the aqueous cleavage of the Si-N bond of Si(NHSiH3)2(NH2)-NH2 (a cluster model of silicon nitride) by HF, 3 further explicit waters, etchant at 1 mol/L, associative path by ωB97M-V/SMD//B3LYP-D4 (remark: this method missed its lab check; ωB97M-V's Si-N barriers are far below those from measured etch rates) -> gas-phase electronic contribution to ΔG‡ at 25 °C 5.6 kJ mol⁻¹, continuum solvation contribution to the Gibbs energy of activation at 25 °C 30.9 kJ mol⁻¹, ΔZPE‡ at 25 °C -11.7 kJ mol⁻¹, thermal correction to ΔH‡ at 25 °C (ZPE not included) 3.4 kJ mol⁻¹, -TΔS term in the Gibbs free energy barrier at 25 °C -9.1 kJ mol⁻¹